non-crystalline SiO₂ with 4.1 surface OH groups per square nanometer, reaction [C2H2N3]* + HfCp(NMe2)3 → NMe2* + [C2H2N3]Hf(C5H5)(NMe2)2 (HfCp(NMe2)3 = (cyclopentadienyl)tris(dimethylamido)hafnium) at a full inhibitor layer of 1,2,4-triazole (bound by triazole + OH* → C2H2N3* + H2O; 3.4 per nm²), 1.45 nm² slab cell, gas phase at 10 Pa
functional: transition-state theory on ωB97M-V//r²SCAN+rVV10
remark: not checked against measurements; a higher saddle may lie on the way; an unconfirmed saddle; one patch of a glass that a learned potential made; the by-product is still bonded; the separated products may be too high; the slab has a lower form; with estimated vibrations
log₁₀ of the net reaction rate per surface site (s⁻¹) at 150 °C, side reactions ignored: 3.5
log₁₀ of the net reaction rate per surface site (s⁻¹) at 250 °C, side reactions ignored: 2.1
log₁₀ of the net reaction rate per surface site (s⁻¹) at 350 °C, side reactions ignored: 1.2